Simulation summary

compound  space group  case  theory  remark  result
H2 adsorbed on Mo(110) with a precoverage of 4.5 N(CH3)2 nm⁻²  -  1.12 nm² cell  rev-vdW-DF2  this method missed its lab check on clean surfaces; it may split as it lands; it binds differently on the clean surface  ΔΔE_ads vs. clean surface (positive = weaker binding) 0.34 eV
gaseous SnMe2(NMe2)  -  name: (dimethylamido)dimethyltin  binary-encounter-Bethe (BEB) theory on Hartree-Fock orbitals with an ωB97M-V threshold  not checked against measurements  electron-impact total ionization cross section (TICS) at 8 eV 0.232 Å²; electron-impact total ionization cross section (TICS) at 10 eV 0.723 Å²; electron-impact total ionization cross section (TICS) at 12 eV 1.56 Å²; electron-impact total ionization cross section (TICS) at 15 eV 3.14 Å²; electron-impact total ionization cross section (TICS) at 20 eV 7.20 Å²; electron-impact total ionization cross section (TICS) at 30 eV 12.9 Å²
diamond-cubic germanium  -  complex formed by a H interstitial defect and a H interstitial defect (H_i–H_i), at the measured lattice, charge 0, Cs symmetry, local vibrational mode: the 3rd highest of 4, mainly a rattling of the whole H2 molecule  r²SCAN  the cell may be too small  isotope shift of the harmonic frequency on replacing both H atoms of the defect with D -200.7 cm^-1; H/D wavenumber ratio in the harmonic approximation on deuteration of both of the defect's hydrogen atoms 1.406
Ga-Zn-O in the amorphous phase (Ga:Zn at. ratio 1:1)  -  O atom (bonded to 3 Ga; 2.84 Å from the defect) at interstitial H (charge -1; as H on metal; nearest metals Ga at 1.6 Å, Zn at 2.4 Å, Ga at 3.0 Å, Ga at 3.2 Å and Zn at 3.3 Å)  LAK on r2SCAN geometries  such values missed their lab check; a learned potential made the glass; usually not the lowest form at this charge  NQCC C_Q for ¹⁷O -1.98 MHz
attack of aqueous F⁻ that breaks the Si–Si bond of the SiGe cluster model Si(GeH3)(SiH3)(OH)-SiH3  -  3 further explicit waters, etchant at 1 mol/L, associative path  LC-ωPBE-D3(BJ)/SMD//B3LYP-D4  this method missed its lab check; the change with temperature is unreliable  log10 of the pseudo-first-order Eyring rate constant per bond in s⁻¹ at 80 °C and 1 mol/L etchant -2.1
Mo:ZrO2, monoclinic P21/c, with Mo on 12.5% and compensating vacancies on 6.25% of the cation sites  -  stress-free, one quasi-random Zr26Mo4O64 cell  GGA-PBEsol  not checked against measurements  tr(ε_∞)/3 5.54
Cu2O(100) with 5.6×10¹⁴ cm⁻² bridging OH (copper native oxide model)  -  reaction OH* + aniline → NHPh* + H2O, 1.43 nm² cell, gas at 10 Pa  transition-state theory on optB88-vdW//r2SCAN+rVV10  not checked against measurements  E_a for desorption of the gaseous product (Arrhenius, 250 °C) 0.42 eV; decadic logarithm of the rate constant for release of the gaseous product from the surface in s⁻¹ at 250 °C 11.4
O-deficient orthorhombic Pca2_1 Hf0.5Zr0.5O2 with uncompensated vacancies on 3.12% of the O sites  -  stress-free, one quasi-random Hf16Zr16O62 cell  LDA  not checked against measurements  B_H 220 GPa; modulus of rigidity (Hill average) 111 GPa
the aqueous cleavage of the Si-N bond of SiF3-N(SiH3)2 (a cluster model of silicon nitride) by water (helped by NH4⁺)  -  3 further explicit waters, etchant at 1 mol/L, associative path  ωB97M-V/SMD//B3LYP-D4  this method missed its lab check; ωB97M-V's Si-N barriers are far below those from measured etch rates  activation free energy at 25 °C (largest rise from the reactants or any earlier minimum) 39.9 kJ mol⁻¹; log10 of the pseudo-first-order Eyring rate constant per bond in s⁻¹ at 25 °C and 1 mol/L etchant 5.8; Eyring log(k_2/M⁻¹ s⁻¹) per bond at 25 °C and infinite dilution 5.8
transfer of one I atom from adsorbed Al(Me-amd)I2 to the Al/Sc-terminated Al3Sc(111) surface to give adsorbed Al(Me-amd)I  -  Me-amd: N,N'-dimethylacetamidinate  rev-vdW-DF2  -  r(Al···I) of the scissile bond in the transition structure 3.93 Å; magnitude of the TS imaginary frequency with the slab atoms held fixed 18 cm^-1; q_Bader(ads) at the TS -0.89 e; ΔE_ZPE‡ for the forward reaction 0.00 eV
tantalum trialuminide  I4/mmm  Al on Ta's site paired with one Ta vacancy, D022 structure  GGA-PBEsol  the same calculation in r2SCAN missed its lab check on diffusion in compounds  basal-plane migration energy 4.47 eV; E_a for diffusion in the a–b plane, formation energy included, stoichiometric material at 300 °C 7.86 eV; basal-plane migration barrier relative to the lowest metastable state on the path 4.31 eV; migration energy along the c axis 5.32 eV; activation energy for diffusion along c (formation + migration), stoichiometric crystal at 300 °C 8.71 eV; migration energy along c, referenced to the lowest-energy metastable state on the migration path 4.98 eV
α-cristobalite SiO2(101) with 4.9 F per nm²  -  etch step (*O)3SiF + HF(g) + HF(g) → (*O)2SiF2 + *OH + HF(g) (HF breaking the Si-O back bond, with a second HF as the proton's relay), 1.63 nm² cell  HSE06-D3(BJ)//r2SCAN+rVV10 with a CCSD(T) cluster correction  not checked against measurements; a better way to the gas may need less  desorption energy E_des of the volatile product 0.29 eV
zincblende GeSi  -  Ge-site vanadium, ordered model, charge -1, 2 unpaired electrons, no free-carrier scattering  r2SCAN + T-matrix and Boltzmann transport  this method missed its lab check on dopants that give free carriers; leaves out scattering by the defect's spin or reorientation; the real, disordered material conducts heat much less well  concentration of defects at which the phonon thermal conductivity at 300 K falls by 10% 4.8e+18 per cm³; concentration of defects at which the phonon thermal conductivity at 300 K falls by 50% 6.6e+19 per cm³
β-ZrF4(100) carrying one extra ZrF4 formula unit  -  ligand transfer F* + Hhfac → hfac* + HF, which hands hfac to the added Zr atom (originally bonded to 6 F), 1.54 nm² cell  rev-vdW-DF2//r2SCAN+rVV10  r2SCAN+rVV10 missed its lab check on barriers; a lower path may exist; includes a rearrangement after desorption; the saddle may be that of another motion  E_a,overall (largest rise from any state to a later one, incl. desorption) 1.04 eV
Al-terminated C15 Al2Ca(111) with a flat, clean surface  -  cut with its top layer 1.73 Å above the next (Ca) layer, primitive surface cell  r²SCAN  -  Δd_12 -10.6 %
tetragonal (P42/nmc) ZrO2 doped with 12.5 cation% Ge clustered on neighboring cation sites  -  stress-free, Zr28Ge4O64 cell  LDA  not checked against measurements  tr(ε_∞)/3 5.45
monoclinic diarsenic triselenide  P21/c  Se-site C (C_Se), on the 4e site with 2 As neighbours at a mean 2.41 Å, with the pure elements as reservoirs  rev-vdW-DF2 with HSE06 band edges  a lower state may be missing; not checked against measurements  formation energy with the Fermi level at midgap 3.08 eV; stable charge state q at midgap E_F 0.00 e
amorphous InGaZnO4  -  Ga atom (bonded to 4 O; 3.88 Å from the defect) at an O vacancy holding two H (charge +2; as one H on metal and a hydroxyl; the missing O was bonded to 3 In and 1 Zn; nearest metals In at 2.0 Å, In at 2.3 Å, In at 2.4 Å, Zn at 2.4 Å and Zn at 3.0 Å)  r²SCAN  not checked against measurements; a learned potential made the glass; without the cell's charged background, about 0.2 eV higher per unit of positive charge; with the core hole its sign may differ  ΔE_B(Ga 1s, initial state) with respect to the pristine-film Ga average 0.14 eV; defect-induced initial-state shift in the Ga 1s binding energy of the same atom 0.16 eV
vacancy-compensated Ga-doped ZrO2 (monoclinic, P21/c) with 6.25% Ga on cation sites and 1.56% vacancies on O sites  -  clamped to the polar phase's (111) plane at +2% biaxial strain, in its own lowest orientation, one quasi-random Zr30Ga2O63 cell  r2SCAN+rVV10  -  effective CN of Ga 5.1; average bond length of Ga 1.991 Å; effective CN of Zr 6.6; average bond length of Zr 2.135 Å; effective CN of O 3.3; average bond length of O 2.123 Å
clean ruthenium (0001) surface  -  reaction Ru(dmbd)(CO)3 → C9H9O3Ru* + H* (by C-H scission; Ru(dmbd)(CO)3 = tricarbonyl(2,3-dimethylbutadiene)ruthenium) at a full inhibitor layer of ethanol (bound by EtOH → C2H5O* + ½ H2; 5.7 per nm²), 1.57 nm² cell, gas at 10 Pa  transition-state theory on rev-vdW-DF2//r2SCAN+rVV10  not checked against measurements; an unconfirmed saddle; the inhibitors move aside, over an unknown barrier; with estimated vibrations  log10 of the surface reaction rate constant relative to the adsorbed state, k in s⁻¹, T = 250 °C -7.5
aqueous reaction of OH⁻ and N(CH3)4⁺ with Si(NHSiH3)3-NH2 (a model cluster for Si3N4) that breaks the Si–N bond  -  3 further explicit waters, etchant at 1 mol/L, its parts already together, associative path  PBE0-D3(BJ)/SMD//B3LYP-D4  this method missed its lab check; the change with temperature is unreliable; ωB97M-V's Si-N barriers are far below those from measured etch rates  log10 k (Eyring, per bond, k in s⁻¹, 80 °C, 1 M preassociated etchant) 3.6
initial complex formed by AlCl3 and Si2H6 en route to Al(SiH3)Cl2 and SiH3Cl via gas-phase silylation  -  singlet  ωB97M-V//ωB97X-D3(BJ)  not checked against measurements  enthalpy change from the free reactants at 298 K -31.3 kJ mol⁻¹
the gas-phase reaction cyclo[CH2CH2CH2CHCH] → cyclo[CH2CHCH2CHCH] + H  -  -  PBE0-D3(BJ)  not checked against measurements  heat of reaction, ΔH, at 298 K 384.7 kJ mol⁻¹; reaction entropy at 298 K and 1 bar 116 J/(mol K)
a-HfO2 with an OH site density of 6.7 sites/nm²  -  reaction O-[C4H12NSi]* + Hf(MeCp)2Me(OMe) → O-Hf(MeCp)2(OMe)* + [C4H12NSi]Me (Hf(MeCp)2Me(OMe) = methoxo(methyl)bis(methylcyclopentadienyl)hafnium) at a full inhibitor layer of bis(dimethylamino)dimethylsilane (bound by SiMe2(NMe2)2 + H* → SiC4H12N* + C2H7N; 1.7 per nm²), less one molecule per cell,, 1.19 nm² cell, gas at 10 Pa  transition-state theory on HSE06-D3(BJ)//r2SCAN+rVV10  not checked against measurements; an unconfirmed saddle; one patch of a glass that a learned potential made; other bonds change too; with estimated vibrations  log10 of the surface reaction rate constant relative to the adsorbed state, k in s⁻¹, T = 250 °C -21.3
beta-Si3N4  P63/m  Li on Si's site, charge -3  GGA-PBEsol  its small supercell probably lowers the symmetry  Li self-force constant along the softest principal axis 7.1 eV/Å²; intermediate principal on-site spring constant k_mid of lithium 8.3 eV/Å²; largest eigenvalue of the on-site force-constant matrix of Li 9.6 eV/Å²
wurtzite-type AlN with magnesium substituted on 4.17% and vanadium on 2.08% of the cation sites  -  stress-free, one quasi-random Al45Mg2VN48 cell  r2SCAN+rVV10  -  effective CN of N 3.9; average bond length of N 1.891 Å
gaseous [Al(OiPr)3]2  -  -  PBE0-D3(BJ)  -  molecular dipole moment 0.02 D; E_HOMO -7.31 eV; computed E_gap (HOMO-LUMO) 7.07 eV; ZPE correction to the electronic energy 1563.4 kJ mol⁻¹; standard molar entropy S°_m(298 K) 889 J/(mol K); wavenumber of the strongest IR-active mode in the harmonic approximation 1212 cm^-1
CO on Si-terminated Mo5Si3(110)  -  -  r2SCAN+rVV10//rev-vdW-DF2  the same calculation in rev-vdW-DF2 missed its lab check on binding energies  Gibbs free energy change on adsorption (harmonic) at 200 °C and 10 Pa -0.56 eV; Gibbs free energy change on adsorption (harmonic) at 300 °C and 10 Pa -0.33 eV; Gibbs free energy change on adsorption (harmonic) at 400 °C and 10 Pa -0.11 eV
single-atom Mn on a suspended graphene monolayer with a 21.8° misorientation tilt grain boundary built from pentagons and heptagons  -  -  rev-vdW-DF2 on r2SCAN+rVV10 geometries  not checked against measurements; assumes that the spin changes freely  activation energy for penetration of the sheet from the site where it lands 4.38 eV
CH2N(a) → HCN(a) + H(a) on the Si-terminated (111) face of NiSi2  -  -  optB88-vdW//rev-vdW-DF2  not checked against measurements  reaction energy at infinite separation of the adsorbed species 0.48 eV
Al(N(CH3)2)(CH3)* on Al-terminated Al3Ti(110)  -  -  rev-vdW-DF2  -  shortest adsorbate-to-substrate Al–Ti bond distance 2.72 Å; shortest Al(adsorbate)–Al(surface) bond length 2.82 Å; shortest adsorbate-to-substrate N–Al bond distance 2.00 Å; Al-C bond length of the adsorbed species 1.98 Å; Al-N bond length of the adsorbed species 2.00 Å; C-N bond length of the adsorbed species 1.48 Å
Ge segregant at the N-terminated Cu(111)/TiN(111) coincidence interface  -  one solute atom per 0.66 nm², matched at 4:3 surface cells, rotated by 30°, TiN strained by -2.4% and -2.4%  r²SCAN  this method missed its lab check; an idealized interface, with no sites tried inside the TiN  Rice-Wang embrittlement energy per solute atom, signed negative for embrittlers and positive for cohesion enhancers, solute ending up on the Cu fracture surface -0.88 eV; ΔW_sep (solute on the Cu fracture surface) -0.21 J m⁻²